Within PET-MAD-S 1.6 (machine-learned potential), a neutral Si-site vacancy (V_Si) (site 2 of 5) in monoclinic C5 Ge1 Si5 Sn1 (Cm) (relative to the pure elements, supercell of 36 atoms) is found to have an E_form of 4.44 eV.
Within SCAN, a neutral N interstitial defect (Nᵢ) in AlB2-type niobium diboride (P6/mmm) (in the niobium-rich limit, using a cell of 24 atoms) (remark: doubtful: it includes the strain energy of another functional's geometry) is found to have an E_form of 4.19 eV.
A neutral native S interstitial (Sᵢ) in spinel trinickel tetrasulfide (in the sulfur-rich limit, using a cell of 28 atoms) was studied in PET-MAD-S 1.6 (machine-learned potential), where its E_form equals 3.16 eV.
Within PET-OMat-S (machine-learned potential), a neutral Li interstitial defect (Liᵢ) in rutile germanium(IV) oxide (P4₂/mnm) (in the germanium-rich limit, using a cell of 24 atoms) is found to have an E_form of -0.31 eV.